Compound & Symmetry & System & Theory & Remark & Result & lab value \\
\hline
rhombohedral CaAl₂ZrO₆ (calcium aluminum zirconium oxide) & R32 & 1.5 GPa & PBEsol & - & calculated bandgap 3.74 eV & - \\
InGa2P3 & Cm & +0.75% uniaxial strain along [100] & HSE06@PBE & - & calculated direct band gap 1.922 eV & - \\
pyrite-type germanium oxide & - & - & PBEsol & doubtful & calculated bandgap 1.14 eV & GeO2 (rutile, P42/mnm): band gap = 4.68 eV \\
monoclinic Cl2 Se3 & P2₁/c & - & optB88-vdW & doubtful & electron effective mass m* 0.83 m₀ & - \\
orthorhombic Fe-Co compound Fe₃Co₅ & Pmm2 & -1.6% (010) biaxial strain & PBEsol & doubtful & cell parameter a 2.399 Å; b lattice parameter 7.908 Å; unit-cell parameter c 4.157 Å; crystallographic density Dx 9.733 g/cm³; mean nearest-neighbour distance 2.391 Å; smallest first-neighbour distance of cobalt 2.388 Å & - \\
monoclinic Ge1 Hf2 N4 & Pm & - & PET-OMat-S (machine-learned potential) & - & softest optical mode frequency at q = 0 (negative if unstable) -125.5 cm^-1 & - \\
trigonal Ge1 Ni2 Ru2 Si1 & P3m1 & using the Co₂Ni₂SiGe cell parameters & PBE & - & DOS within ~0.2 eV of EF 0.656 states/eV per atom & - \\
tetragonal Sr₂TiNbO₆ (strontium titanium niobium oxide) & P4/mmm & - & SevenNet-0 (machine-learned potential) & - & softest optical mode frequency at q = 0 (negative if unstable) 77.77 cm^-1 & - \\
hexagonal TaNb₅N₆ (tantalum niobium nitride) & P6̄2m & - & PBEsol & - & cell parameter a 5.118 Å; unit-cell parameter c 5.514 Å; crystallographic density Dx 9.684 g/cm³; mean nearest-neighbour distance 2.186 Å; smallest first-neighbour distance of tantalum 2.180 Å; maximum first-shell Ta–neighbour separation r_max 2.180 Å & - \\
InAlAs2 & P3m1 & +2.4% uniaxial strain along [0001] & PBEsol & doubtful: the gap is so narrow that the bands may be inverted & hole eff. mass (directional harmonic avg.) 0.081 m₀ & - \\
trigonal AgLiCu₂Te₂ (silver lithium copper telluride) & P3̄m1 & - & PBE & - & crystallographic density Dx 6.939 g/cm³; mean nearest-neighbour distance 2.709 Å; cell parameter a 4.339 Å; unit-cell parameter c 7.295 Å; Ag-site bond length averaged over the 6 nearest neighbours 3.061 Å & - \\
Ta2O5 & Cmmm & +3% uniaxial strain along [100] & PET-OMAD-S (machine-learned potential) & - & strain energy Es 9.017 meV atom⁻¹; uniaxial stress (+ tensile, − compressive) 7.174 GPa & - \\